DFT results

Electrons in ZnHfN2 (I41/amd) was studied in HSE06 + SOC, where its Seebeck coefficient at 600 K (doping 1e+18 per cm³) equals -504 μV/K, its Seebeck coefficient at 600 K (doping 1e+19 per cm³) equals -309 μV/K and its Seebeck coefficient at 600 K (doping 1e+20 per cm³) equals -141 μV/K.
N-type carriers in triclinic La(H2PO2)3 (lanthanum hypophosphite) (P-1) was studied in HSE06 + SOC, where its Seebeck coefficient at 600 K (doping 1e+18 per cm³) equals -752 μV/K, its Seebeck coefficient at 600 K (doping 1e+19 per cm³) equals -554 μV/K, its Seebeck coefficient at 600 K (doping 1e+20 per cm³) equals -356 μV/K and its Seebeck coefficient at 600 K (doping 1e+21 per cm³) equals -159 μV/K.
N-type carriers in orthorhombic LiLaGe2 (Pnma) was studied in r2SCAN + SOC (remark: The undoped crystal's own electrons and holes change the coefficient by 10 μV/K or more up to 10²¹ per cm³ at 300 K, up to 10²¹ at 600 K and up to 10²¹ at 900 K, and the second set's often at heavier doping and lower temperature too. Those values, of which some even have their sign reversed, hang on the overlap, and on giving electrons and holes the same relaxation time. r2SCAN can close a real gap. HSE06 gives these bands no gap), where its Seebeck coefficient at 600 K (doping 1e+19 per cm³) equals 3 μV/K and its Seebeck coefficient at 600 K (doping 1e+21 per cm³) equals -8 μV/K.
N-type carriers in half-Heusler VCoSn was studied in HSE06 + SOC, where its Seebeck coefficient at 600 K (doping 1e+18 per cm³) equals -723 μV/K, its Seebeck coefficient at 600 K (doping 1e+19 per cm³) equals -525 μV/K, its Seebeck coefficient at 600 K (doping 1e+20 per cm³) equals -328 μV/K and its Seebeck coefficient at 600 K (doping 1e+21 per cm³) equals -150 μV/K.
Within HSE06 + SOC, electrons in CuScOSe (P4/nmm) is found to have a Seebeck coefficient at 600 K (doping 1e+18 per cm³) of -748 μV/K, a Seebeck coefficient at 600 K (doping 1e+19 per cm³) of -549 μV/K, a Seebeck coefficient at 600 K (doping 1e+20 per cm³) of -352 μV/K and a Seebeck coefficient at 600 K (doping 1e+21 per cm³) of -163 μV/K.
Within r2SCAN + SOC, electrons in ZrP2 (Pnma) (remark: The undoped crystal's own electrons and holes change the coefficient by 10 μV/K or more up to 10²¹ per cm³ at 300 K, up to 10²¹ at 600 K and up to 10²¹ at 900 K, and the second set's often at heavier doping and lower temperature too. Those values hang on the overlap, and on giving electrons and holes the same relaxation time. r2SCAN can close a real gap. HSE06 gives these bands no gap) is found to have a Seebeck coefficient at 600 K (doping 1e+18 per cm³) of -8 μV/K and a Seebeck coefficient at 600 K (doping 1e+19 per cm³) of -8 μV/K.
N-type carriers in orthorhombic Rb2P3 (Fmmm) was studied in HSE06 + SOC, where its Seebeck coefficient at 600 K (doping 1e+18 per cm³) equals -596 μV/K, its Seebeck coefficient at 600 K (doping 1e+19 per cm³) equals -401 μV/K, its Seebeck coefficient at 600 K (doping 1e+20 per cm³) equals -224 μV/K and its Seebeck coefficient at 600 K (doping 1e+21 per cm³) equals -100 μV/K.
Within r2SCAN + SOC, holes in Ru2B3 (P63/mmc) (remark: The undoped crystal's own electrons and holes change the coefficient by 10 μV/K or more up to 10²¹ per cm³ at 300 K, up to 10²¹ at 600 K and up to 10²¹ at 900 K, and the second set's often at heavier doping and lower temperature too. Those values hang on the overlap, and on giving electrons and holes the same relaxation time. r2SCAN can close a real gap) is found to have a Seebeck coefficient at 600 K (doping 1e+18 per cm³) of 4 μV/K, a Seebeck coefficient at 600 K (doping 1e+19 per cm³) of 4 μV/K and a Seebeck coefficient at 600 K (doping 1e+20 per cm³) of 4 μV/K.
P-type carriers in 1:2 ordered perovskite barium zinc tantalate was studied in HSE06 + SOC, where its Seebeck coefficient at 600 K (doping 1e+18 per cm³) equals 829 μV/K, its Seebeck coefficient at 600 K (doping 1e+19 per cm³) equals 631 μV/K, its Seebeck coefficient at 600 K (doping 1e+20 per cm³) equals 433 μV/K and its Seebeck coefficient at 600 K (doping 1e+21 per cm³) equals 237 μV/K.
Within HSE06 + SOC, n-type carriers in orthorhombic ordered Sn0.5Ge0.5Te (Pnma) is found to have a Seebeck coefficient at 600 K (doping 1e+18 per cm³) of -359 μV/K, a Seebeck coefficient at 600 K (doping 1e+19 per cm³) of -347 μV/K, a Seebeck coefficient at 600 K (doping 1e+20 per cm³) of -167 μV/K and a Seebeck coefficient at 600 K (doping 1e+21 per cm³) of -68 μV/K.
N-type carriers in 51R-silicon carbide (R3m) was studied in r2SCAN + SOC, where its Seebeck coefficient at 600 K (doping 1e+18 per cm³) equals -615 μV/K, its Seebeck coefficient at 600 K (doping 1e+19 per cm³) equals -417 μV/K, its Seebeck coefficient at 600 K (doping 1e+20 per cm³) equals -225 μV/K and its Seebeck coefficient at 600 K (doping 1e+21 per cm³) equals -72 μV/K.
P-type carriers in beta-rubidium oxalate was studied in HSE06 + SOC (remark: The holes are so heavy that they may hop rather than move in bands, which the calculation assumes), where its Seebeck coefficient at 600 K (doping 1e+18 per cm³) equals 810 μV/K, its Seebeck coefficient at 600 K (doping 1e+19 per cm³) equals 612 μV/K, its Seebeck coefficient at 600 K (doping 1e+20 per cm³) equals 413 μV/K and its Seebeck coefficient at 600 K (doping 1e+21 per cm³) equals 213 μV/K.